First-principles data

r2SCAN+SOC run on Sr2PtAl (R3m) (remark: doubtful: it includes the strain energy of another functional's geometry) finished: formation energy = -0.70 eV per atom
PBEsol run on Co2Pd2Ni3 (010) surface (Imm2), 8.8 Å thick film finished: net magnetic moment = 0.95 μB per atom
LDA run on Bi2Sb2S3Te3 (P2/m), nanosheet, 1 layer thick finished: ionization potential = 5.15 eV
BLYP run on Mg2AuIn (P4/mmm) finished: density of states within about 0.4 eV of the Fermi level = 0.352 states/eV per atom
PET-OMAD-S+D3(BJ) (machine-learned potential) run on Ga5NP3As (R3m) finished: lowest optical phonon at the zone centre (negative if imaginary) = 46.30 cm⁻¹
LDA run on AuAsTe (Cm), (010) surface, 4.0 Å film finished: work function = 4.14 eV
r²SCAN run on MnNi6Ga (P-6m2) finished: net magnetic moment = 0.85 μB per atom
r²SCAN run on NaCuZrTe3 (001) surface (Pnma), 5.4 Å thick film finished: surface energy = 0.25 J/m²
HISS run on CaZn2TeO6 (R3), F substituting for O (site 1 of 2), 1 in 24 (remark: doubtful) finished: calculated widest gap near the Fermi level = 1.968 eV
r2SCAN+D3(BJ) run on IrSnSe4 (C2/m), Cl substituting for Se (next to 1 Ir and 2 Sn), 1 in 24 finished: lattice constant a = 11.55 Å, lattice constant b = 3.730 Å, lattice constant c = 6.618 Å, mean distance from the doped site to its 3 nearest neighbours = 2.705 Å, change in volume per atom = 0.466 %
PBEsol run on orthorhombic copper zinc silicon selenide, As incorporated on the Zn sublattice (As_Zn), substitution level 1/4 finished: substitution energy = 2.60 eV
r2SCAN+rVV10 run on Al7P3As3Sb (Imm2), neutral P vacancy (V_P) (site 1 of 3), relative to the pure elements, supercell of 28 atoms (remark: doubtful: it includes the strain energy of another functional's geometry) finished: formation energy = 4.35 eV
vdW-DF-C09 run on CoPdAu2In (P3m1), neutral In-on-Au antisite (11-fold site), 30-atom cell, from the pure elements (remark: doubtful: it includes the strain energy of another functional's geometry) finished: formation energy = -0.10 eV
AM05 run on SrMgCdSbBi (Cm) (remark: doubtful: it includes the strain energy of another functional's geometry) finished: energy of mixing from SrMg2SbBi and SrCd2SbBi in the P3m1 structure = -7.163 meV/atom
PET-OMAD-S (machine-learned potential) run on In2GeSTe2 (11-20) surface (P3m1), 4.1 Å thick film finished: surface energy = 0.20 J/m²
r²SCAN run on PdNi2Ge4 (R-3m), Cu incorporated on the Ni sublattice (Cu_Ni), substitution level 1/8 finished: lattice constant a = 3.824 Å, lattice constant c = 25.40 Å, mean distance from the doped site to its 8 nearest neighbours = 2.502 Å, change in volume per atom = 0.835 %
r²SCAN run on CsCl-type RuSi (Pm-3m), Na substituting for Si, 1 in 16 (remark: doubtful) finished: density of states within about 0.4 eV of the Fermi level = 0.206 states/eV per atom
PET-OMat-S (machine-learned potential) run on Zr2TiC2 (010) surface (C2/m), 4.7 Å thick film finished: surface energy = 1.58 J/m²
LDA run on Ni5GeSi (P4/mmm), neutral Si-on-Ge antisite, 28-atom cell, from the pure elements (remark: doubtful: it includes the strain energy of another functional's geometry) finished: formation energy = -0.64 eV
PET-OMat-S (machine-learned potential) run on BaGe3Se4 (Pm) finished: volume = 27.7 Å³ per atom
HSE06 run on In2Ga2AlAs5 (I-4m2) finished: lattice constant a = 4.133 Å, lattice constant c = 29.32 Å, density = 5.111 g/cm³, mean distance to the nearest neighbour = 2.506 Å, shortest distance between two atoms = 2.474 Å
LDA run on ordered Hg0.2Zn0.8Te (Imm2) finished: hole mass (harmonic mean over directions) = 0.135 m_e
r²SCAN run on Tl2HgGeTe4 (100) surface (I-42m), 12.5 Å thick film finished: ionization potential = 5.36 eV
EAM (force field) run on Fe3Ni7 (C2/m), (100) surface, 12.4 Å film finished: surface energy = 1.92 J/m²
PBEsol run on CoAg2CuSn4 (P2/m), neutral Co on the Sn site (Co_Sn) (6-fold site), 32 atoms per supercell finished: density of states within about 0.4 eV of the Fermi level = 0.582 states/eV per atom, spin polarisation near the Fermi level = -12.40 %, net spin moment of the cell = 2.539 μB, largest spin moment on one atom = 1.701 μB
vdW-DF2 run on Sr3CaSn4O12 (Pm) finished: calculated widest gap near the Fermi level = 2.199 eV, calculated gap between filled and empty levels = 2.199 eV
HSE06 run on InAlS2 (Ima2) finished: formation energy = -0.89 eV per atom
HSE06 run on vanadium metal (001) surface (Pm-3n), 11.2 Å thick film finished: work function = 4.29 eV [experiment: V (bcc, Im-3m): work function = 4.3 eV (photoelectric emission)]
HSE06 run on In2Ga2Al3As7 (Cm) finished: calculated widest gap near the Fermi level = 1.583 eV, calculated gap between filled and empty levels = 1.583 eV
HSE06 run on Zr2AuC (001) surface (Cmcm), 9.3 Å thick film finished: work function = 3.76 eV
r²SCAN run on Ca2IrAuIn4 (Pm) finished: density of states within about 0.4 eV of the Fermi level = 0.420 states/eV per atom
MACE-MPA-0 (machine-learned potential) run on Ta5Cr (C2/m) (remark: without LO-TO splitting) finished: highest zone-center phonon frequency = 212 cm⁻¹